thermal ALD of Rh on Rh(211) from Rh(acac)3, then B2H6, doses: 10 Pa for 2 s then 100 Pa for 10 s, with 5 s purges, acac: acetylacetonate
functional: a mean-field microkinetic model on rev-vdW-DF2 (worse than guessing on published processes)
remark: this model missed its lab check; every site acts as a step edge in the model; the model has no sink for the precursor's carbon, so any that stays limits growth; saturation is unsure, as dense layers rebuild the surface; no growth of Rh, with solid B6O favoured; that may be false, as this functional puts deposition too far uphill
net growth per cycle (GPC) of Rh at 100 °C: 0.00 atoms/nm²